TiTc2Bi [Fm-3m]
functional: r2SCAN
mass per unit volume: 11.40 g/cc
signed distance to the hull of all other phases (positive above): 316 meV atom⁻¹
density of states at the Fermi energy: 0.59 per eV per atom